Computed values

compound, symmetry, case, theory, remark, E_vac − E_CBM [eV]
Ag₂CaGeS₄ (100), I-42m, "2 S termination above CaAg₂Ge, from the bulk band edges", HSE06, -, 4.38
SnBaSiSe₄ (10-1), P2₁/m, "Sn termination above Se, from the bulk band edges", HSE06, -, 2.67
double perovskite MoCaBa₂O₆ (110), -, "2 O termination above Ba₂CaMoO₂, from the bulk band edges", r²SCAN, -, 3.12
RhBO3, R-3c, "(10-14) surface, ending in O over RhBO, from the bulk band edges", r²SCAN, -, 5.03
monazite-type yttrium orthophosphate (001), -, "half a plane of O termination above Y, from the bulk band edges", r²SCAN, -, 1.51
Sr2MnSi2O7, P-421m, "(110) surface, ending in SiO over 2 O, from the bulk band edges", HSE06, -, 1.29
Ca₂SeS (10-17), R-3m, "half a plane of S termination above Ca, from the bulk band edges", HSE06, -, 2.51
NiO₄F₂ (110), Pca2₁, "O termination above O and O, from the bulk band edges", r2SCAN+rVV10, -, 5.66
Ba6As2PN, P21/c, "(011) surface, ending in half a plane of Ba over BaAs, from the bulk band edges", r2SCAN+rVV10, -, 1.53
CaMgSi₂O₆ (calcium magnesium disilicate), C2/c, "(010) face, Mg termination above 2 O, from the bulk band edges", HSE06, -, 2.15
SrMnO₃ (strontium manganese trioxide), C222₁, "(010) face, half a plane of Sr₂O₂ termination above 2 O, from the bulk band edges", r2SCAN+U, -, 2.53
double perovskite SmSr₂SbO₆ (10-1), -, "O termination above O and O, from the bulk band edges", r²SCAN, 4f levels left out, 1.44
Cs₂HgI₄ (cesium tetraiodomercurate(II)), P2₁/m, "(010) face, I termination above Cs₂HgI₂, from the bulk band edges", HSE06, -, 3.53
Pb₈InRb₅ (01-12), R-3m, "RbPb termination above Rb, from the bulk band edges", r²SCAN, -, 1.94
NiSO₄ (nickel sulphate), Cmcm, "(112) face, O termination above O and O, from the bulk band edges", r2SCAN+U, -, 4.58
BiFeSe₃O₉ (001), P2₁2₁2₁, "Se termination above O, from the bulk band edges", HSE06, -, 3.75
AgAuCl₄ (silver tetrachloroaurate), C2/c, "(112) face, Cl termination above Cl, from the bulk band edges", r2SCAN+rVV10, -, 6.29
β-tellurium(VI) oxide (0001), -, "half a plane of O termination above Te, from the bulk band edges", HSE06, -, 7.14
SiB₃ (triboron silicide), Imma, "(110) face, half a plane of B termination above Si and 2 B, from the bulk band edges", HSE06, -, 3.38
CuYOTe (001), P4/nmm, "half a plane of Cu termination above Te, from the bulk band edges", r²SCAN, -, 3.14
Mo₂MgO₅ (001), Cmcm, "O termination above Mo, from the bulk band edges", r2SCAN+U, -, 3.96
RbSmC₂O₆ (110), C2/c, "O termination above Rb, from the bulk band edges", r²SCAN, 4f levels left out, 1.90
PdP2, C2/c, "(110) surface, ending in half a plane of P over Pd, from the bulk band edges", r²SCAN, -, 4.18
monoclinic silver rhodanide (10-1), -, "half a plane of Ag₂N₂ termination above C, from the bulk band edges", r²SCAN, -, 3.00